Simulation summary

## La$_2$FeScSe$_6$ [#225], at 3 GPa
PBEsol results
average DOS within approximately ±0.2 eV of the Fermi level: 0.565 states/eV per atom
near-E$_F$ spin polarization: -81.16 %
largest single-site spin moment (m$_{max}$): 0.855 μ_B

## In$_4$PAsSb$_2$ [#39]
PET-OMAD-S (machine-learned potential) results
heat of formation: -0.12 eV per atom

## La$_{12}$PdAuIn$_4$ [#189], (0001) biaxial strain, ε = -2.25%
BEEF-vdW results
average DOS within approximately ±0.4 eV of the Fermi level: 1.454 states/eV per atom
strain energy E$_s$: 3.980 meV atom⁻¹
average in-plane normal stress (+ tensile, − compressive): -1.006 GPa

## TaCoSi [F-43m]
SevenNet-l3i5 (machine-learned potential) results
polycrystalline longitudinal sound velocity: 4.689 km/s
S-wave velocity of the polycrystalline material: 1.806 km/s
θ$_D$ from elastic constants: 246.7 K

## NiGeO3 [R32]
PBEsol+DMFT results
largest lasting magnetic moment of any d shell in the paramagnetic regime: 1.875 μ_B
maximum short-time (τ = 0) d-shell moment: 1.910 μ_B

## Pb$_3$Sn$_2$HgTe$_6$ [#12]
BEEF-vdW results
remark: doubtful: it includes the strain energy of another functional's geometry
heat of formation: -0.27 eV per atom

## ZnTiF$_6$ [#225], at 8 GPa
HSE06 results
lattice parameter a: 7.609 angstrom
mass density: 3.426 g/cc
mean nearest-neighbour distance: 1.855 angstrom
shortest Zn–X distance (X in the first shell): 1.966 angstrom
maximum first-shell Zn–neighbour separation r$_{max}$: 1.966 angstrom
ΔV/V$_0$: -7.005 %

## LaLu$_2$O$_4$ [#63]
HSE06 results
average DOS within approximately ±0.4 eV of the Fermi level: 0.114 states/eV per atom

## NiAgAl4 [P3m1]
r2SCAN results
average volume per atom: 14.8 Å³/atom

## h-BN [P63/mmc]
non-SCC DFTB+LJ (tight binding) results
conduction-band effective mass: 0.56 m₀

## MgTa2O6 [Cmmm]
r2SCAN results
conduction-band effective mass: 0.98 m₀

## Ru$_3$Ni$_2$Co$_2$ [#12]
PBEsol results
total magnetic moment per atom: 0.41 Bohr magnetons per atom

## MgFePd6 [P4/mmm], +1% biaxial strain in the (001) plane
EAM (force field) results
strain energy E$_s$: 1.013 meV atom⁻¹
average in-plane normal stress (+ tensile, − compressive): 1.029 GPa

## W$_2$MoSe$_4$Te$_2$ [#156], (0001) biaxial strain, ε = -0.75%
rev-vdW-DF2 results
conduction-band effective mass: 0.48 m₀

## K$_3$In$_2$Br$_5$ [#139]
r2SCAN results
conduction-band effective mass: 0.36 m₀

## In2Sn7 [P-31m]
r2SCAN results
lattice parameter a: 5.790 angstrom
cell parameter along the c axis: 8.450 angstrom
mass density: 7.178 g/cc
mean nearest-neighbour distance: 3.333 angstrom

## Ca$_2$Ag$_2$PbSn$_3$ [#8], at 0.5 GPa
SevenNet-l3i5 (machine-learned potential) results
average volume per atom: 26.1 Å³/atom

## W2Si3C5 [Imm2]
PBEsol results
theoretical E$_{gap}$: 0.00 eV

## Ti$_4$Mo$_3$ [#8], at 5 GPa
PBEsol+DMFT results
largest lasting magnetic moment of any d shell in the paramagnetic regime: 0.159 μ_B
maximum short-time (τ = 0) d-shell moment: 1.751 μ_B
quasiparticle mass enhancement factor m*/m$_b$: 1.153

## RbMg$_4$Sb$_3$ [#123]
SevenNet-0 (machine-learned potential) results
Hill-averaged shear modulus G$_H$: 8.86 GPa
VRH Young's modulus: 22.81 GPa
C$_{11}$: 39.37 GPa
C$_{12}$: 11.92 GPa
C$_{13}$: 10.05 GPa
C$_{33}$: 23.70 GPa

## Pb$_4$SSe$_2$Te [#12], (001) biaxial strain, ε$_∥$ = +1.5%, ε$_⊥$ = 0
r2SCAN results
remark: doubtful
m$_h$* (harmonic average over directions): 0.163 m₀

## CoCu3Al6 [P3m1]
vdW-DF-C09 results
remark: doubtful: it includes the strain energy of another functional's geometry
heat of formation: -0.28 eV per atom

## BaAg$_2$GeS$_3$Se [#4], (100) biaxial strain, ε = -3%
HSE06 results
theoretical minimum direct band gap: 1.611 eV
strain energy E$_s$: 8.353 meV atom⁻¹
average in-plane normal stress (+ tensile, − compressive): -1.800 GPa

## GdOH [#166], (0001) biaxial strain, ε$_∥$ = +3%, ε$_⊥$ = 0
HSE06 results
m$_h$* (harmonic average over directions): 0.817 m₀
largest single-site spin moment (m$_{max}$): 6.849 μ_B

## MnBeSe$_2$ [#122]
PET-OMat-S (machine-learned potential) results
remark: not the ground state
C$_{44}$: 33.41 GPa
Poisson's ratio ν$_H$ in the Hill approximation: 0.318
polycrystalline longitudinal sound velocity: 4.686 km/s
S-wave velocity of the polycrystalline material: 2.419 km/s
θ$_D$ from elastic constants: 291.6 K

## CuMoSe4 [P1], P1 order with 67% unlike pairs
LDA results
remark: doubtful: a label or description may not fit the structure that was computed
average DOS within approximately ±0.4 eV of the Fermi level: 0.558 states/eV per atom

## Ag$_2$AuSb$_4$ [#12], (001) biaxial strain, ε$_∥$ = +1%, ε$_⊥$ = 0
PBEsol results
average DOS within approximately ±0.2 eV of the Fermi level: 0.477 states/eV per atom
strain energy E$_s$: 2.452 meV atom⁻¹
average in-plane normal stress (+ tensile, − compressive): 1.634 GPa

## TiTeSe$_2$ [#6], +3.6% [100] uniaxial strain, lateral dimensions fixed
r2SCAN+D3(BJ) results
remark: doubtful: the average over energy may be far from the value at the Fermi level itself, and can even change the other way
average DOS within approximately ±0.2 eV of the Fermi level: 0.184 states/eV per atom

## HgAlGaSe2Te2 [C2]
evGW0@r2SCAN results
theoretical minimum direct band gap: 2.144 eV

## BaIrPtO$_6$ [#149]
M06-SX results
theoretical E$_{gap}$: 1.46 eV

## Ti$_8$CoIr [#11], +2.25% shear deformation between [001] and [100]
OFR2 results
average DOS within approximately ±0.4 eV of the Fermi level: 1.265 states/eV per atom

## HfRhPtZn [#119]
rSCAN results
average DOS within approximately ±0.2 eV of the Fermi level: 0.268 states/eV per atom
⟨v$_F$⟩: 7.715 10⁵ m/s